Computed values

Crystal & Space group & Case & Theory & Remark & Conduction band minimum below the vacuum level [eV] \\
\hline
Ba$_{2}$HgAsSb & P2$_{1}$/m, no. 11 & (010) surface, 9.4 Å thick film & HSE06 & - & 2.75 \\
ScTeI & P3m1 & sheet, 1 layer & r2SCAN+D3(BJ) & doubtful & 3.60 \\
rubidium gallium iodide (Rb$_{4}$GaI$_{5}$) & I4, no. 79 & (100) surface, 11.2 Å thick film & SG4 & - & 1.48 \\
magnesium yttrium cobalt oxide (MgY$_{2}$CoO$_{6}$) & R$\bar{3}$, no. 148 & (11$\bar{2}$0) surface, 5.4 Å thick film & HSE06 & - & 4.60 \\
tolovkite (IrSbS) & P213 & (001) surface, 6.0 Å film & HSE06 & - & 4.29 \\
ordered Ge$_{0.75}$Si$_{0.25}$ & I$\bar{4}$2d, no. 122 & (110) surface, slab thickness 11.9 Å, H-passivated & r2SCAN+D3(BJ) & - & 3.26 \\
In$_{3}$PAs$_{2}$ & Imm2, no. 44 & (100) surface, 6.4 Å thick film & GGA-PBEsol & - & 4.60 \\
magnesium telluride (MgTe) & P4$_{2}$/mnm, no. 136 & (100) surface, 15.5 Å thick film & WC & - & 3.66 \\
In$_{2}$Al$_{2}$PAs$_{3}$ & P3m1, no. 156 & (11$\bar{2}$0) surface, 4.1 Å thick film & GGA-PBEsol & - & 3.71 \\
Ca$_{2}$GeS$_{4}$ & Fddd, no. 70 & (001) surface, 11.3 Å thick film & LDA & - & 4.23 \\
Li2TeI6 & - & Se substituting for Te in a sheet, 1 in 7 & r²SCAN & - & 4.53 \\
Na2AgCl3 & I4/mmm & (100) surface, 7.8 Å film & N12-SX & - & 2.23 \\
K2Na2ThO4 & C2/m & (001) surface, 7.1 Å film & r²SCAN & - & 0.79 \\
cesium gold germanide (Cs$_{3}$AuGe$_{4}$) & Pmmn, no. 59 & (100) surface, 10.7 Å thick film & r²SCAN & - & 2.11 \\
CsO$_{4}$Br & I4$_{1}$/amd, no. 141 & (001) surface, 11.1 Å thick film & BLYP & - & 3.32 \\
ordered InP$_{0.6}$As$_{0.4}$ & C2, no. 5 & (100) surface, 9.4 Å thick film & EV93 & - & 3.14 \\